Simulation summary

Task: estimate the HSE06-D3(BJ)//r²SCAN+rVV10 result for the reaction NH3(g) → NH2* + H* (dissociative adsorption; NH2 goes to the Ga atom and H to the Sb atom) at two bonded surface atoms (bare Ga and bare Sb) on bare GaSb(110) surface (A = 1.58 nm² per surface cell) (remark: r2SCAN+rVV10 missed its lab check on barriers).
Answer: transition-state energy relative to the adsorbed state 2.22 eV, energy of the transition state above the separated reactants 0.98 eV and barrier for the reverse reaction 0.68 eV

Task: estimate the HSE06-D3(BJ)//r²SCAN+rVV10 result for the ligand transfer F* + HBr → Br* + HF, which hands Br to a top Sc atom (originally bonded to 5 F) on ScF3(100) at its fivefold site (1.62 nm² cell) (remark: r2SCAN+rVV10 missed its lab check on barriers; a higher saddle may lie on the way; a lower path may exist; the saddle covers only a later part of the step; the saddle may be that of another motion).
Answer: energy barrier from the start of the reaction path 0.71 eV and ΔETS (relative to the separated reactants) -0.27 eV